Simulation summary

- Bi3In2Se7I (No. 62): r2SCAN+rVV10 shear modulus 15 GPa, Young's modulus 38 GPa
- Zr2N (No. 136): derived from r2SCAN and from the RPA on formation and cohesion (on r2SCAN's orbitals) disagreement between the RPA's formation energy and the functional's 0.08 eV per atom
- YSc2Al (P4/mmm): r2SCAN meta-GGA shear modulus 41 GPa, Young's modulus 100 GPa
- CsTb2CuSe4 (No. 63): r2SCAN meta-GGA (remark: 4f moments left out) magnetic moment 0.0 μB/atom